PBEsol on rescaled r²SCAN geometries predicts that a free-standing 0.46 nm diameter [100] nanowire of Ag (Fm-3m) (4 atoms per repeat) has a density of states at the Fermi level of 0.600 states/(eV atom). PBEsol on rescaled r²SCAN geometries predicts that an unsupported Ø 0.55 nm nanowire with [110] axial orientation, made of Mo2N (I41/amd, tetragonal) (12 atoms/cell, cell formula Mo8N4) (remark: partly reconstructed from the ideal cut; functionals differ widely on its moments; its moments gain little, and may vanish with more k-points) has a density of states at the Fermi level (broadened, with the Fermi level inside its gap) of 0.390 states/(eV atom). PBEsol on rescaled r²SCAN geometries predicts that a freestanding 0.73 nm thick membrane with (11-20) surface orientation, made of WC (P-6m2, hexagonal) (5 monolayers) (remark: functionals differ widely on its moments) has a density of states at the Fermi level of 0.444 states/(eV atom). r²SCAN on PBEsol geometries predicts that randomly located iridium vacancy defects (V_Ir) in IrSi (Pnma, orthorhombic) (c = 12.0/100 per lattice site, or 24% relative to Ir sites only) (remark: a cell changed shape, which a film might not allow) has a density of states at the Fermi level of 0.24 states/(eV atom). r²SCAN on PBEsol geometries gives antisite mixing between the sublattices of TiAl (P4/mmm, tetragonal) (LRO parameter 0.75, ordered = 1, random = 0) a density of states at the Fermi level of 0.79 states/(eV atom) and an energy above the perfect crystal of 0.069 eV/atom. DFT-PBEsol gives randomly placed Al atoms on Ni sites in NiAl (Pm-3m) (6.1 per 100 lattice sites, or 12% of the Ni sites) a density of states at the Fermi level of 0.32 states/(eV atom). RPBE on rescaled PBEsol geometries predicts that a free-standing 0.86 nm diameter [100] nanowire of Pt (Fm-3m) (15 atoms per repeat) has a density of states at the Fermi level of 1.79 states/(eV atom). PBEsol on rescaled r²SCAN geometries gives a freestanding 1.73 nm thick membrane with (100) surface orientation, made of Ir (Fm-3m, cubic) (9 monolayers) a density of states at the Fermi level of 0.898 states/(eV atom).